First-principles data

Sc2MgPd (P4/mmm) by r2SCAN meta-GGA -> nearest neighbours (Sc–Mg) 2.95 Å, nearest neighbours (Sc–Pd) 2.95 Å
Li3Rh2Zn (Fddd, orthorhombic) by r2SCAN meta-GGA -> nearest neighbours (Rh–Rh) 2.52 Å, nearest neighbours (Li–Li) 2.60 Å, nearest neighbours (Li–Rh) 2.60 Å, nearest neighbours (Li–Zn) 2.60 Å
Mg3Ru2IrSn3 (P-62m, hexagonal) by r2SCAN meta-GGA -> nearest neighbours (Mg–Ir) 2.62 Å, nearest neighbours (Mg–Ru) 2.73 Å, nearest neighbours (Ir–Sn) 2.83 Å
Nb2MnNi9 (P4/mmm, tetragonal) by r2SCAN meta-GGA -> nearest neighbours (Nb–Ni) 2.50 Å, nearest neighbours (Mn–Ni) 2.54 Å, nearest neighbours (Ni–Ni) 2.54 Å